Computed values

SiGeO₄ (Cmmm, No. 65) by PBE => unit-cell parameter a 6.126 Å, b lattice parameter 6.202 Å, cell length c 2.801 Å, mass density 5.141 g/cm³, mean nearest-neighbor separation 1.823 Å, d_min(O–first shell) 1.809 Å
A15 V3Ga (Pm-3n) by PBE => unit-cell parameter a 4.787 Å, mass density 6.739 g/cm³, mean nearest-neighbor separation 2.464 Å, d_min(Ga–first shell) 2.676 Å, d_max from Ga to its first coordination shell 2.676 Å [measured: a = 4.817 Å (A15), density = 6.6 g/cm³ (A15 (Cr3Si type))]
CoAg2Al (P3m1), +0.75% uniaxial strain along [11-20] by PBEsol => unit-cell parameter a 2.800 Å, cell length c 8.559 Å, mass density 8.574 g/cm³, mean nearest-neighbor separation 2.563 Å, d_min(Al–first shell) 2.404 Å, d_max from Al to its first coordination shell 2.407 Å
LaLuO3 (Pnma), +0.8% biaxial strain in the (010) plane by PBEsol => unit-cell parameter a 6.027 Å, b lattice parameter 8.270 Å, cell length c 5.830 Å, mass density 8.272 g/cm³, mean nearest-neighbor separation 2.236 Å, d_min(La–first shell) 2.357 Å
wurtzite InAs (P63mc), +3% biaxial strain in the (0001) plane by PBE => unit-cell parameter a 4.487 Å, cell length c 7.049 Å, mass density 5.126 g/cm³, mean nearest-neighbor separation 2.690 Å, d_min(In–first shell) 2.690 Å, d_max from In to its first coordination shell 2.722 Å [measured: unstrained InAs (sphalerite, F-43m): density = 5.66 g/cm³; unstrained InAs (wurtzite, P63mc): a = 4.274 Å]
A7 Sb, +1.5% strain applied along the [11-20] axis by PBE => unit-cell parameter a 4.377 Å, cell length c 11.43 Å, mass density 6.333 g/cm³, mean nearest-neighbor separation 2.947 Å, d_min(Sb–first shell) 2.947 Å, d_max from Sb to its first coordination shell 2.967 Å [measured: unstrained Sb (A7, R-3m): density = 6.62 g/cm³; unstrained Sb (trigonal, R-3m): a = 4.307, c = 11.273 Å]
HfSn3S8 (R-3m), +0.5% biaxial strain in the (0001) plane by PBEsol => unit-cell parameter a 7.358 Å, cell length c 17.76 Å, mass density 4.733 g/cm³, mean nearest-neighbor separation 2.561 Å, d_min(Sn–first shell) 2.569 Å, d_max from Sn to its first coordination shell 2.579 Å
AlBN₂ (P3m1, No. 156) by PBEsol => unit-cell parameter a 2.851 Å, cell length c 4.665 Å, mass density 3.327 g/cm³, mean nearest-neighbor separation 1.641 Å